Calculated properties

HSE06 run on Ca2RhPdN in P4/mmm finished: electronic density of states near the Fermi level (within about 0.4 eV) = 0.345 states/eV per atom
r2SCAN run on PtYCa2Sr in P2/m, point defect K_Sr, 1 in every 6 substituted finished: electronic density of states near the Fermi level (within about 0.4 eV) = 0.725 states/eV per atom
SG4 run on Ni9SiSb2 in P4/mmm, point defect V_Si[0], 48 atoms/cell finished: electronic density of states near the Fermi level (within about 0.4 eV) = 0.747 states/eV per atom
PBEsol run on ordered MoP0.75As1.25 in Cm, point defect P_Mo[0] (next to 5 As and 3 P), 36 atoms/cell finished: electronic density of states near the Fermi level (within about 0.4 eV) = 0.354 states/eV per atom
PBEsol run on AlRu6Zr5 in Immm, point defect V_Zr[0] (site 1 of 3), 24 atoms/cell finished: electronic density of states near the Fermi level (within about 0.4 eV) = 0.545 states/eV per atom
r2SCAN run on Hf2Si in I4/mcm, point defect Na_Si, 1 in every 8 substituted finished: electronic density of states near the Fermi level (within about 0.4 eV) = 0.489 states/eV per atom
r2SCAN run on SnMnCuSe4 in Imma, point defect V_Cu[0], 28 atoms/cell finished: electronic density of states near the Fermi level (within about 0.4 eV) = 0.288 states/eV per atom, degree of spin polarisation around EF = 38.26 %, total magnetic moment per cell = 13.67 μ_B, maximum atom-resolved spin moment = 3.697 μ_B
r2SCAN run on Rh3Ti5 in P63/mcm finished: electronic density of states near the Fermi level (within about 0.4 eV) = 1.086 states/eV per atom
r²SCAN+SOC run on Ba3Zn2Sn2 in C2/m, Sr substituting for Ba (8-fold site), 1 in 12 finished: electronic density of states near the Fermi level (within about 0.4 eV) = 0.558 states/eV per atom
r2SCAN run on Ni5Ge3 in P63/mcm, point defect V_Ni[0] (8-fold site), 32 atoms/cell finished: electronic density of states near the Fermi level (within about 0.4 eV) = 0.406 states/eV per atom
r2SCAN run on Al6CuCo5 in Cmmm, point defect V_Al[0] (next to 6 Al, 6 Co and 2 Cu), 36 atoms/cell (remark: doubtful) finished: electronic density of states near the Fermi level (within about 0.4 eV) = 0.357 states/eV per atom, degree of spin polarisation around EF = 17.58 %, total magnetic moment per cell = 3.86 μ_B, maximum atom-resolved spin moment = 0.877 μ_B
HSE06 run on Al6AgNiRu2 in Amm2 finished: electronic density of states near the Fermi level (within about 0.4 eV) = 0.129 states/eV per atom
PBEsol run on Ba4Ag2Ga in R-3m, neutral Ag vacancy, 28-atom cell finished: electronic density of states near the Fermi level (within about 0.4 eV) = 0.851 states/eV per atom
r2SCAN run on Ti2MnTe6, Cl substituting for Te (next to 2 Mn and 1 Ti) in a sheet, 1 in 18 finished: electronic density of states near the Fermi level (within about 0.4 eV) = 0.329 states/eV per atom, degree of spin polarisation around EF = 39.61 %, total magnetic moment per cell = 11.22 μ_B, maximum atom-resolved spin moment = 3.999 μ_B
r²SCAN+SOC run on TaTiB3 in Cmcm finished: electronic density of states near the Fermi level (within about 0.4 eV) = 0.171 states/eV per atom
r2SCAN run on Pd7Fe in I4/mmm, point defect V_Pd[0] (next to 2 Fe and 10 Pd), 32 atoms/cell finished: electronic density of states near the Fermi level (within about 0.4 eV) = 0.877 states/eV per atom, degree of spin polarisation around EF = -30.27 %, total magnetic moment per cell = 22.9 μ_B, maximum atom-resolved spin moment = 3.614 μ_B
PBEsol run on Cu5AgCo in I4mm, point defect V_Cu[0] (site 1 of 5), 35 atoms/cell finished: electronic density of states near the Fermi level (within about 0.4 eV) = 0.568 states/eV per atom, degree of spin polarisation around EF = -49.10 %, total magnetic moment per cell = 8.449 μ_B, maximum atom-resolved spin moment = 1.688 μ_B
PBEsol run on Ni7V in Fm-3m, point defect Vac_Ni[0] (next to 12 Ni), 32 atoms/cell finished: electronic density of states near the Fermi level (within about 0.4 eV) = 1.326 states/eV per atom, degree of spin polarisation around EF = -29.09 %, total magnetic moment per cell = 7.587 μ_B, maximum atom-resolved spin moment = 0.793 μ_B
r²SCAN+D3(BJ) run on TaHf2S4Te2 in P3m1 finished: electronic density of states near the Fermi level (within about 0.4 eV) = 0.342 states/eV per atom
LDA run on delta-AuSn in P63/mmc, Li substituting for Au, 1 in 16 (remark: doubtful) finished: electronic density of states near the Fermi level (within about 0.4 eV) = 0.331 states/eV per atom
HSE06 run on ordered SnCd3Te0.5S0.5Se3 in Amm2 finished: electronic density of states near the Fermi level (within about 0.4 eV) = 0.110 states/eV per atom
HSE06 run on Ga2Ir2La in I4/mmm, point defect Sn_Ga, 1 in every 10 substituted finished: electronic density of states near the Fermi level (within about 0.4 eV) = 0.362 states/eV per atom
PBEsol run on AgInSe2 in R-3m, C substituting for Se, 7.14% C finished: electronic density of states near the Fermi level (within about 0.4 eV) = 0.423 states/eV per atom
AM05 run on Al3NiTi in Cmcm finished: electronic density of states near the Fermi level (within about 0.4 eV) = 0.695 states/eV per atom
r²SCAN+SOC run on AgLa2Si3 in Fmmm, point defect V_La[0] (next to 2 Ag and 10 Si), 24 atoms/cell finished: electronic density of states near the Fermi level (within about 0.4 eV) = 0.423 states/eV per atom
PBEsol run on CuNi in R-3m, point defect Co_Ni (next to 3 Cu and 9 Ni), with 25% cobalt finished: electronic density of states near the Fermi level (within about 0.4 eV) = 0.898 states/eV per atom, degree of spin polarisation around EF = -29.45 %, total magnetic moment per cell = 2.211 μ_B, maximum atom-resolved spin moment = 1.657 μ_B
optB88-vdW run on Zn4AgLa2Ge3 in P-4m2 finished: electronic density of states near the Fermi level (within about 0.4 eV) = 0.316 states/eV per atom
r2SCAN run on RuIr2 in Immm finished: electronic density of states near the Fermi level (within about 0.4 eV) = 0.867 states/eV per atom
r2SCAN run on ordered NbW0.5Mo0.5Se4 in P-6m2, point defect Ta_Nb, 1 in every 6 substituted finished: electronic density of states near the Fermi level (within about 0.4 eV) = 0.386 states/eV per atom
optB88-vdW run on TiSe in P-6m2, Te substituting for Se, 1 in 18 finished: electronic density of states near the Fermi level (within about 0.4 eV) = 0.441 states/eV per atom
PBEsol run on ordered Ga0.5Al0.5O in R-3m finished: electronic density of states near the Fermi level (within about 0.4 eV) = 0.050 states/eV per atom
HISS run on ordered Mg0.6Zn0.4 in C2/m, point defect Cd_Zn, 1 in every 12 substituted finished: electronic density of states near the Fermi level (within about 0.4 eV) = 0.254 states/eV per atom